Computed values

When Hf on In's site next to a vacancy of Zn in InGaZnO4 (P2/m) (Ga and Zn ordered in rows, charge 0, spin 1/2, on the In site with 6 O at a mean 2.19 Å, about C1 symmetry, nucleus: O with 1 Ga at 1.89 Å and 1 Zn at 1.99 Å, with the most spin) is calculated with HSE06 hybrid DFT (remark: this charge is never the stable one), the site-projected net spin of p character (PAW sphere) is 0.689 electrons.

We ran HSE06 hybrid DFT on F on O's site next to P on Si's site in α-quartz SiO2 (P3221) (charge +1, spin 1/2, about C1 symmetry, nucleus: O with 1 P at 1.55 Å and 1 Si at 1.68 Å, 1.55 Å from the atom with the most spin) (remark: this charge is never the stable one) and found that its site-projected net spin of p character (PAW sphere) is 0.087 electrons.

When a nitrogen interstitial in α-alumina (charge +2, spin 1/2, about C1 symmetry, nucleus: O with 4 Al at 1.87 to 2.00 Å, 2.32 Å from the atom with the most spin) is calculated with HSE06 hybrid DFT (remark: a lower, rearranged state exists), the site-projected net spin of p character (PAW sphere) is 0.042 electrons.

We ran HSE06 hybrid DFT on a hydrogen interstitial complexed with a nitrogen interstitial in baddeleyite-type hafnium oxide (charge -1, spin 1/2, about C1 symmetry, nucleus: O with 4 Hf at 2.10 to 2.28 Å and 1 H at 2.20 Å, 2.58 Å from the atom with the most spin) (remark: this charge is never the stable one) and found that its site-projected net spin of p character (PAW sphere) is 0.012 electrons.